When MgRhF6 (space group R-3) is calculated with r²SCAN, the elongation of the Wulff shape is 1.11, the flatness of the minimum-surface-energy crystal shape is 1, the weighted surface energy γ̄ (Wulff shape) is 0.37 J/m2 and the nanoparticle formation energy (size 5 nm) is -2.470 eV/atom.